r2SCAN gives the (110) surface of Ir4Zn5 [I4/mmm] (11.2 Å film) a mean nearest-neighbor separation of 2.572 Å, a slab thickness between the outermost nuclei of 10.01 Å and a min. internuclear distance of 2.488 Å. GAM predicts that a (110) slab of SnVNbTi [F-43m, #216] (9.1 Å slab) (remark: doubtful) has a vacuum work function of 4.17 eV.